Computed values

We ran mTASK on the V<sub>Ba</sub><sup>×</sup> defect (6-fold site) in Ba<sub>4</sub>BiI<sub>5</sub> in Immm (supercell of 30 atoms) and found that its total magnetic moment per cell is 2 μ_B and its largest single-site spin moment (m<sub>max</sub>) is 0.374 μ_B.

We ran GGA-PBEsol on SrInSn<sub>4</sub> in Immm (remark: without LO-TO splitting) and found that its ω<sub>max</sub>(Γ) is 133 cm^-1.